We ran ωB97M-V//r2SCAN+rVV10 on NO adsorbed on H-terminated Ge(100)-(2×1) with one H per dimer atom (coverage 0.78 per nm², reacted: its N on 2 Ge, inserted into a surface bond, and in the surface 1 Ge-Ge bond opened) (remark: not checked against measurements; other products may be lower) and found that its energy of reactive adsorption from the gas phase, negative for exothermic adsorption is -0.41 eV. We ran DD-PBE0 on r2SCAN geometries on an extra Fe atom in organosilicate glass (SiCOH) whose bridges are one-quarter CH2 (charge state 0, averaged over the lowest-energy site in each cell) (remark: not checked against measurements; the glass is a bond-switching model) and found that its solution energy with a gas-phase Fe atom as reference is -0.91 eV. When the reaction C(CH3)3* → H* + CH2C(CH3)2(g) (β-hydride elimination; the group's β H atom goes to a surface Ga atom that is two bonds from its site) at the two atoms of one dimer (Ga-C(CH3)3 and bare As) on otherwise clean GaAs(001) with the c(4×4)α reconstruction (central dimer of the block, 1.28 nm² surface cell) is calculated with transition-state theory on HSE06-D3(BJ)//r2SCAN+rVV10 (remark: not checked against measurements; its electronic state is in doubt), the log10(k/s⁻¹) at 400 °C is 0.0, the log10(k/s⁻¹) at 550 °C is 2.4 and the log10(k/s⁻¹) at 700 °C is 4.1. When an H atom (neighbours Ga at 1.74 Å (which has 4 O), In at 1.95 Å (5 O), In at 2.45 Å (5 O); nearest O at 2.33 and 2.41 Å) at interstitial H (charge -1; as H on metal; nearest metals Ga at 1.7 Å, In at 1.9 Å, In at 2.4 Å, Ga at 2.9 Å and Ga at 3.4 Å) in amorphous In-Ga oxide (In:Ga = 1:2) is calculated with r2SCAN meta-GGA (remark: such values missed their lab check, which had only other elements; a learned potential made the glass; usually not the lowest form at this charge), the ²H quadrupole coupling constant C_Q is -0.039 MHz and the asymmetry parameter η of the electric field gradient tensor is 0.55. We ran r2SCAN meta-GGA on vanadium (V, which isn't a vacancy) on Si's site next to a vacancy of C in 4H-SiC [P63mc] (on the hexagonal site of C and the quasi-cubic site of Si, net spin 0 μB at charge -1 and 1 μB at charge -2, in a metastable form at charge -1) (remark: may be a broken-symmetry spin state) and found that its mass-weighted structural difference ΔQ = (Σ m_i ΔR_i²)^½ between charge states -1 and -2 is 1.11 amu^½ Å and its maximum atomic displacement between charge states -1 and -2 is 0.12 Å. When a complex of antisite Ga on the Zn sublattice and the O self-interstitial in IGZO (InGaZnO4) [P2/m] (no cation disorder, net spin moment 0 μB in charge state +1 and 1 μB in charge state 0, charge state +1 being a metastable configuration) is calculated with DD-r2SCAN (remark: a lower electronic state was found; one charge is never the lowest (negative U); the pair isn't bound at some charges; one vibration describes it poorly; such barriers missed their lab check, and real ones can be far lower), the hole capture barrier E_b (classical, CCD, initial charge state q = 0) is 0.05 eV. When CH3CH(CH3)OH on the hfac-covered Ru(0001) surface (1.3 hfac nm⁻²) (1.59 nm² cell, hfac: hexafluoroacetylacetonate) is calculated with r2SCAN+rVV10//rev-vdW-DF2 (remark: the same calculation in rev-vdW-DF2 missed its lab check on clean surfaces), the adsorption energy, with more negative values meaning stronger binding is -1.55 eV. When a complex of Si on the Al site and Ti on the Al site in 2H-aluminum nitride (charge -1, spin 3/2, about C1 symmetry, nucleus: Ti with 4 N at 2.07 to 2.24 Å, part of the defect and with the most spin) is calculated with HSE06 hybrid DFT, the ∫(ρ↑ − ρ↓) dV over the atom's Voronoi cell is 1.866 electrons, the N_s↑ − N_s↓ in the atom's PAW sphere is 0.020 electrons, the p-projected spin magnetization within the atom's PAW sphere is 0.038 electrons and the N_d↑ − N_d↓ in the atom's PAW sphere is 1.557 electrons. When the recoil ejection of HfCl from the surface of initially bare amorphous HfO2, then modified (O replaced by 2 Cl: 2.5 per nm²) (kick along the outward normal to the group HfCl as a whole with ligands that it shared with its neighbours, which has 3 Hf-O, 3 Hf-Cl and 1 Cl-Hf bonds to the surface and whose Hf lies 3.63 Å below the highest atom, 1.19 nm² cell at 0 K, one trajectory after a recoil of 19.79 eV, the departing fragment being the kicked atoms with any ligands that hung on them, less any that have broken away) is calculated with r2SCAN molecular dynamics (remark: may be off, as the trajectory didn't conserve energy well; a learned potential made the glass), the local magnetic moment of the ejected fragment (atomic spheres) at 410.27 fs is 0.00 μB, the local magnetic moment of the ejected fragment (atomic spheres) at 452.27 fs is 0.00 μB and the local magnetic moment of the ejected fragment (atomic spheres) at 506.12 fs is 0.00 μB. We ran r2SCAN meta-GGA on GaN (space group P63mc) with 1.39% Zr occupancy of the Ga sites (6.1×10²⁰ Zr atoms per cm³) (neutral dopants in a periodic supercell, undoped r2SCAN lattice parameters, without SOC) (remark: not checked against measurements) and found that its energy of the lowest VBM-derived level in the doped crystal relative to the undoped VBM is -0.374 eV, its share of the valence-band-edge spectral weight in the lowest split level is 8 %, its ΔE on doping of the 2nd-lowest split VBM level is -0.018 eV and its spectral weight in the next-to-lowest level arising from valence band edge splitting is 89 %. When interstitial H near the interface of nitrided SiO2 on the polar faces of 4H-SiC (0.2 Å into the amorphous SiO2 from interface 2, the C face, (000-1), of 4H-SiC against nitrided SiO2, bonded to 1 N at charge +1, bonded to 1 C at charge -1) is calculated with HSE06 hybrid DFT (remark: one site in one model; its rebonding leaves an atom further out short of a bond; this method missed its lab check), the isotropic C-13 hyperfine parameter of the atom with the largest spin population, charge 0 is 101.3 MHz. We ran HSE06 at r2SCAN's lattice on a complex of Al on the Y site and the O self-interstitial in cubic yttria (defect charge +2, C1 point symmetry) and found that its average distance between the defect O atom and 2 neighboring O atoms is 1.419 Å and its mean separation of the defect's aluminum atom from 3 neighbouring oxygen atoms is 1.861 Å. When conversion of surface-bound cyclo[C(O)CCH2CHCHCCHCH] to cyclo[C(O)CCHCHCHCCHCH] by O adatoms, with OH* as co-product, on Rh(100) is calculated with harmonic transition-state theory on RPBE//rev-vdW-DF2, the lg(k_f/s⁻¹) at 200 °C, site-normalised, unit coverages is 5.3, the lg(k_f/s⁻¹) at 300 °C, site-normalised, unit coverages is 6.6, the lg(k_f/s⁻¹) at 400 °C, site-normalised, unit coverages is 7.6 and the log10(k_rev/s⁻¹) at 300 °C, per site at unit coverages is 5.2. When an O atom (bonded to 1 In and 2 Ga; to 2 In and 2 Ga without the defect; 2.97 Å from the defect) at an O vacancy (charge +2; the missing O was bonded to 1 In and 3 Ga; nearest metals Ga at 2.2 Å, Ga at 2.3 Å, Ga at 2.3 Å, In at 2.7 Å and Ga at 3.0 Å) in amorphous In-Ga oxide (In:Ga = 1:1) is calculated with r2SCAN meta-GGA (remark: not checked against measurements; a learned potential made the glass; without the cell's charged background, about 0.2 eV higher per unit of positive charge; with the core hole its sign may differ), the initial-state contribution to the O 1s binding energy shift from the average over O atoms in the defect-free film is 0.75 eV and the initial-state chemical shift of the O 1s XPS binding energy from the same atom's defect-free value is 0.45 eV. We ran DD-r2SCAN on Ga on Al's site next to a vacancy of O in α-Al2O3 [R-3c] (net spin 0 μB at charge +2 and 1 μB at charge +1, in a metastable form at charge +2) (remark: one charge is never the lowest (negative U); such values missed their lab check) and found that its vertical emission energy for radiative electron capture at charge state +2 is 4.25 eV, its vertical photoionisation energy for electron release from charge state +1 is 7.59 eV, its vertical PL energy, valence band hole captured by the defect at q = +1 is 2.56 eV and its vertical optical ionization energy, hole to the valence band, initial charge state +2 is 5.90 eV. When a bilayer of GaSe-type Ga2SSe (Se-Ga-Ga-S from the bottom) on SnS2 in AbC BaaB stacking (sites lettered from the bottom, anions in capitals, strained to a common lattice) is calculated with HSE06-D3(BJ) on r2SCAN+rVV10 geometries (remark: not checked against measurements), the electrostatic potential jump from the vacuum below to the vacuum above is -209.3 mV. When iron at the coincidence interface joining Ru(0001) to β-Si3N4(0001) (area per solute 1.58 nm², supercell with 25:3 surface cells, rotation angle 30°, in-plane strains in Si3N4 of 2.6% and 2.6%) is calculated with DFT (PBEsol) (remark: the same calculation in r2SCAN missed its lab check; an idealized interface, with no sites tried inside the Si3N4; the fracture surfaces are metastable), the Rice-Wang ΔW_sep per solute, solute retained on the cleaved Ru surface (< 0 embrittling) is 0.12 eV. When an In atom (bonded to 6 O; 3.92 Å from the defect) at interstitial H (charge -1; as H on metal; nearest metals In at 1.9 Å, In at 2.0 Å, In at 2.6 Å, In at 3.2 Å and In at 3.5 Å) in amorphous In-Zn oxide (In:Zn = 1:1) is calculated with r2SCAN meta-GGA (remark: such values missed their lab check, which had only other elements; a learned potential made the glass; usually not the lowest form at this charge; the sign means little, as η is near 1), the ¹¹⁵In C_Q is -80 MHz and the asymmetry parameter η of the electric field gradient tensor is 0.91. We ran rev-vdW-DF2 on CH3CH(CH2)CH3 ligand loss, Al(CH3CH(CH2)CH3)2(C5H5)(ads) → Al(CH3CH(CH2)CH3)(C5H5)(ads) + CH3CH(CH2)CH3(ads), on the Al-terminated RuAl(100) surface (remark: this method missed its lab check; an adsorbate's ring lies on the surface, and has nearly left its metal) and found that its activation barrier relative to the adsorbed reactant is 0.74 eV. We ran LC-ωPBE-D3(BJ)/SMD//B3LYP-D4 on Si–N bond cleavage in the silicon nitride cluster model Si(OH)F2-NHSiH3 by two HF molecules in aqueous solution (explicit solvation by 3 extra waters, 1 molar etchant in preassociated form, associative channel) (remark: this method missed its lab check; the change with temperature is unreliable; ωB97M-V's Si-N barriers are far below those from measured etch rates) and found that its log10(k_Eyring/s⁻¹) per bond at 80 °C with 1 mol/L pre-associated etchant is 5.3. When Ni substituting for Si at the (131) twin boundary in C54 TiSi2 (2.74 solute atoms per nm², with a the shortest axis and c the longest) is calculated with LAK + Landauer transport (remark: the same calculation in r2SCAN missed its lab check on pure metals' clean boundaries; may not be converged), the excess specific resistance relative to the clean boundary is 0.030 fΩ m², the Sharvin-corrected specific resistance is 1.94 fΩ m², the average reflection probability R is 54.9 % and the area-normalized Landauer conductance is 0.2835 ×10¹⁵ S/m². We ran harmonic transition-state theory on r2SCAN+rVV10//rev-vdW-DF2 on AlF2I* → AlF2* + I* on the Al-terminated NiAl(100) surface (remark: the same calculation in rev-vdW-DF2 missed its lab check on barriers) and found that its log10(k_f/s⁻¹) at 200 °C is 11.4, its log10(k_f/s⁻¹) at 300 °C is 11.6, its log10(k_f/s⁻¹) at 400 °C is 11.8, its log10(k_rev/s⁻¹) at 300 °C, per site at unit coverages is 10.1 and its log10 of the reactive uptake coefficient per gas-surface collision at T = 300 °C is 0.0. When an O atom (bonded to 2 Si at 1.59 to 1.66 Å with an angle of 152°; 3.5 Å from the defect's centre; 0.7 Å into the Si from the interface) at P on Si's site with added H (charge +2; 2.7 Å into the Si from the interface) in a stack of SiO2 layer on the (001) surface of silicon is calculated with r2SCAN ΔSCF on HSE06 geometries (remark: atoms' shifts narrowly missed their lab check; one small model of the interface; includes this model's interface dipole), the O 1s chemical shift from the average binding energy in the bulk-like region of the amorphous SiO2 in the absence of the defect is -0.02 eV. We ran r2SCAN+rVV10 on rocksalt Al0.75Sc0.25N co-doped with 8.33% Ti on the cation sublattice and 8.33% C on the anion sublattice (fully relaxed Al32Sc12Ti4C4N44 supercell, one special quasi-random structure) (remark: this method missed its lab check) and found that its energy relative to the wurtzite-type (B4) structure is 118.1 meV per formula unit. We ran PW6B95-D3(BJ)//ωB97X-D3(BJ) on the reactant complex of the gas-phase abstraction Ru(C2H5)Cp(CO)2 + O → Ru(C2H4)Cp(CO)2 + OH (spin triplet) (remark: not checked against measurements) and found that its 298 K enthalpy referenced to the isolated reactants is -40.6 kJ mol⁻¹. We ran r2SCAN on r2SCAN+rVV10 geometries on a surface Ta atom (bonded to 3 N, and to Cl of the adsorbate; level with the adsorbate-free surface's top heavy atom; one of 2 alike) beside reacted SiMe3Cl (split into C2H6Si (on Ta), CH3 (on Ta) and Cl (on Ta)) on bare θ-TaN(0001), ending in Ta (adsorbed at an areal density of 1.12/nm²) (remark: the surface is metastable, as it has a lower form; other products may be lower) and found that its ground-state partial charge on Ta from Bader analysis is 0.97 e and its q_Bader(Ta) with the core hole (hole charge included) is 0.35 e. We ran r2SCAN with half a core hole on an O atom (neighbours Zn at 1.98 Å (which has 4 O), In at 2.19 Å (5 O), In at 2.30 Å (4 O), In at 2.34 Å (6 O); 3.65 Å from the defect) at an O vacancy (charge 0; the missing O was bonded to 2 In and 2 Zn; nearest metals Zn at 1.5 Å, In at 1.9 Å, In at 2.0 Å, Zn at 2.9 Å and Zn at 3.5 Å) in amorphous In-Ga-Zn oxide (In:Ga:Zn = 5:1:3) (1 eV broadening, energy scale calibrated to ZnO's measured peak) (remark: such values missed their lab check; a learned potential made the glass; the structure isn't a minimum in HSE06) and found that its photon energy at which the O K-edge absorption cross section first reaches 0.25 Mb is 530.85 eV, its intensity-weighted mean energy of the O K-edge absorption (528–548 eV) is 538.00 eV, its energy of the 1st of 3 peaks in the oxygen K-edge X-ray absorption spectrum is 532.6 eV, its O K-edge XAS peak position (peak 2 of 3) is 536.6 eV and its O K-edge photoabsorption peak location (no. 3 of 3) is 543.2 eV. We ran r2SCAN meta-GGA on vacancy-mediated Hf diffusion in ScAl [Pm-3m] (substituting for Sc, as a complex with a vacant Sc site) and found that its Bader charge on Hf at the saddle point is 0.65 e, its magnetic moment of Hf at the transition state is 0 μB, its relaxation volume at the saddle point is -2.6 Å3 and its closest Hf-Al contact in the saddle-point configuration is 2.71 Å. When a complex of C on the O site and Mg on the Zr site in monoclinic zirconium dioxide [P2_1/c] (charge 0, spin 1, on the O site with 3 Zr at a mean 2.09 Å, about C1 symmetry, nucleus: Mg with 6 O at 2.00 to 2.34 Å and 1 C at 2.40 Å, part of the defect, 2.4 Å from the atom with the most spin) is calculated with HSE06 hybrid DFT (remark: the isotropic part lacks core polarization), the isotropic HFCC of magnesium-25 is 1.09 MHz and the b(²⁵Mg) = (A∥ − a)/2 is -0.28 MHz. When Ga at the [1-10] Σ11 (332) symmetric tilt grain boundary in bcc Mo (Mo substitutional site, 3.8 Å off the boundary plane, 1 solute/0.93 nm²) is calculated with r2SCAN meta-GGA (remark: this method missed its lab check), the energy change on moving the solute from a substitutional site in bulk Mo to the segregation site is 0.04 eV. When the surface reaction SiHCl3(a) → SiCl3(a) + H(a) on the Si termination of NbSi2(10-12) in the presence of 13.7 preadsorbed Si atoms per nm² (lateral cell area: 1.53 nm²) is calculated with harmonic transition-state theory on r2SCAN+rVV10//rev-vdW-DF2 (remark: the same calculation in rev-vdW-DF2 missed its lab check on clean surfaces' barriers; the layer has a lower arrangement that the search missed; the surface itself rearranges; may be too fast, as any rise to the separated fragments isn't counted), the log10(k_f/s⁻¹) at 200 °C is 5.3, the log10(k_f/s⁻¹) at 300 °C is 6.5, the log10(k_f/s⁻¹) at 400 °C is 7.4 and the log10 of the reactive uptake coefficient per gas-surface collision at T = 300 °C is -5.6. When Cr on the Hf site in HZO (HfZrO4) [Pc] (polar orthorhombic phase, Hf and Zr in alternate (001) planes, charge -1, spin 3/2, about C1 symmetry, nucleus: Hf with 7 O at 2.04 to 2.26 Å, 3.43 Å from the atom with the most spin) is calculated with DD-PBE0 on HSE06 geometries (remark: hardly checked against measurements for such a metal; the isotropic part lacks core polarization), the ¹⁷⁷Hf isotropic hyperfine parameter a_iso is 1.93 MHz and the ¹⁷⁷Hf dipolar HFC A_dip (A∥ = A_iso + 2A_dip) is 0.18 MHz.